Simulation summary

r²SCAN gives the (0001) I2 intrinsic stacking fault in Ru (P6₃/mmc, No. 194) (ε∥ = −2% (biaxial, in-plane, tension positive)) (remark: rough) an expansion normal to the fault of 0.07 Å.

r²SCAN gives the (111) CTB in Ge (Fd3̄m, No. 227) (ε∥ = −2% (biaxial, in-plane, tension positive)) an expansion normal to the fault of 0.005 Å.

r²SCAN predicts that the I1-type BSF on (0001) in InN (P6₃mc, No. 186) (10×10²⁰ e⁻/cm³ in the conduction band) has an expansion normal to the fault of 0.017 Å.

r²SCAN gives the (110) antiphase boundary in GaSb (F4̄3m, No. 216) (10×10²⁰ e⁻/cm³ in the conduction band) an expansion normal to the fault of 0.03 Å.

r²SCAN predicts that the I1-type BSF on (0001) in InAs (P6₃mc, No. 186) has an expansion normal to the fault of -0.013 Å and a step in an electron's potential energy across the fault (going towards the cation face) of -0.013 eV.

r²SCAN gives the ISF lying in the (111) plane of ZnTe (F4̄3m, No. 216) (10×10²⁰ e⁻/cm³ in the conduction band) an expansion normal to the fault of -0.019 Å.

r²SCAN gives the stacking fault with (0001) as the fault plane in TaSi₂ (P6₂22, No. 180) (R = 1/6[21̄1̄0]) (remark: rough) an expansion normal to the fault of 0.12 Å.

r²SCAN predicts that the (111) CTB in BAs (F4̄3m, No. 216) (rotation twin, stretched equally by 2% along both in-plane directions) has an expansion normal to the fault of 0.027 Å and a step in an electron's potential energy across the fault (going towards the cation face) of -0.034 eV.

r²SCAN gives the I1-type BSF on (0001) in Re (P6₃/mmc, No. 194) (normal strain of +3% across the plane (positive = tensile), σ⊥ held at the resulting value and its work included) (remark: rough) an expansion normal to the fault of 0.00 Å.

r²SCAN gives the (111) CTB in Au (Fm3̄m, No. 225) (ε∥ = −2% (biaxial, in-plane, tension positive)) (remark: rough) an expansion normal to the fault of 0.01 Å.

r²SCAN predicts that the stacking fault with (001) as the fault plane in TiGe₂ (Fddd, No. 70) (1/4[110] shift, indexed in the cell with c > a > b) (remark: rough) has an expansion normal to the fault of 0.11 Å.

r²SCAN gives the generalized stacking fault at half of the 1/6[112̄] displacement on (111) in a random fcc Ag₀.₉₁₇Mg₀.₀₈₃ alloy (unsegregated) (remark: rough) an expansion normal to the fault of 0.05 Å.

r²SCAN predicts that the (111) CTB in Ir (Fm3̄m, No. 225) (remark: rough) has an expansion normal to the fault of 0.00 Å.

r²SCAN predicts that the inversion boundary (IDB* model) with (101̄0) boundary plane in AlN (P6₃mc, No. 186) (ε∥ = −2% (biaxial, in-plane, tension positive)) has an expansion normal to the fault of 0.038 Å.

r²SCAN gives the (111) CTB in Pd (Fm3̄m, No. 225) (normal strain of +3% across the plane (positive = tensile), σ⊥ held at the resulting value and its work included) (remark: rough) an expansion normal to the fault of 0.02 Å.

r²SCAN predicts that the I1-type BSF on (0001) in Hf (P6₃/mmc, No. 194) (normal strain of +3% across the plane (positive = tensile), σ⊥ held at the resulting value and its work included) (remark: rough) has an expansion normal to the fault of 0.06 Å.